Computed values

| Crystal | Symmetry | Method | Remark | Result |
|---|---|---|---|---|
| Sr₂CeO₄ (distrontium cerate) | Pbam | HSE06 | - | calculated Eg (direct) 4.38 eV; mass density 5.55 g/cm3; decomposition energy (negative if stable) -36 meV per atom |
| BCo₄Tb | P6/mmm | r²SCAN | - | formation enthalpy -0.2 eV/atom |
| C₃Hf₈N₂ | R3̄m | r²SCAN | - | atomic volume 15 Å3/atom |
| ZrZnAl2 | P4/mmm | r²SCAN | - | bulk modulus B 112 GPa |
| Cr₃RbS₅ | C2/m | r²SCAN | - | elastic shear modulus 38 GPa; Young's modulus (Y) 94 GPa |
| FeN₂Sr₂ | P1̄ | r²SCAN | the magnetic order is undecided | net magnetization 0.1 μB per atom |
| Ho4As3S | I4/mmm | r²SCAN | - | 300 K resistivity of 8-nm-wide square nanowires from r2SCAN, corrected for spin-orbit interaction where applicable 37.5 uOhm cm; Drude scattering time τ at room temperature 17.6 fs; electrical resistivity due to phonon scattering at 77 K in the Ziman approximation, using r2SCAN with any correction for spin-orbit interaction 2.84 uOhm cm; plasma energy ħω_p (r2SCAN) 3.92 eV; relative increase in electron-phonon resistivity with temperature at room temperature in r²SCAN (spin-orbit correction included, if any) 0.362 % per K; ρ_max/ρ_min over directions (r2SCAN, SOC-corrected where applicable) 1.06 |
| CrMnP₂ | Pmc2₁ | r²SCAN | - | mass density 5.01 g/cm3; decomposition energy (negative if stable) 23 meV per atom; crystal binding energy relative to isolated atoms 3.91 eV/atom; DOS at EF 0.46 per eV per atom |